1. amorphous SiO<sub>2</sub> surface with 4.1 OH groups per square nanometer, reaction O-H* + O-PO(OMe)2* → (O)2PO(OMe)* + MeOH (later ligand exchange; following O-H* + PO(OMe)3 → O-PO(OMe)2* + MeOH; the grafted P is bonded to one O of the surface), 1.45 nm² cell: transition-state theory on HSE06-D3(BJ)//r²SCAN+rVV10 with a ωB97M-V cluster correction (remark: r2SCAN+rVV10 missed its lab check on barriers; one patch of a glass that a learned potential made) log₁₀[k(100 °C)/s⁻¹] for the barrier-crossing step -20.4, log₁₀[k(200 °C)/s⁻¹] for the barrier-crossing step -13.7, log₁₀[k(300 °C)/s⁻¹] for the barrier-crossing step -9.4, log₁₀[k(400 °C)/s⁻¹] for the barrier-crossing step -6.3